Ga3Zn6La2 in P-62m, #189
functional: r2SCAN
bulk modulus: 74 GPa